Calculated properties

When TiMoRu3Co3 (P-4m2) is calculated with GGA-PBEsol, the minimum optical phonon frequency ω_min at the Γ point (imaginary modes negative) is 143.9 cm⁻¹, the phonon-limited basal-plane resistivity at 300 K is 16.54 μΩ·cm, the phonon-limited electrical resistivity ρc at 300 K is 28.96 μΩ·cm, the EPC constant λ is 0.457 and the electron mean free path (EMFP) at 300 K is 4.770 nm.